GaP, antimony substitutional on gallium, in the q = +2 charge state; DFT (r2SCAN) (remark: such values missed their lab check, which had only other elements; one k-point can split like atoms by about 0.3 eV); initial-state P 2p binding-energy shift from the perfect crystal (mean over 4 atoms 2.5 Å from the defect's centre): 1.35 eV; initial-state Ga 2p binding-energy shift from the perfect crystal (mean over 11 atoms 3.9 Å from the defect's centre): 0.65 eV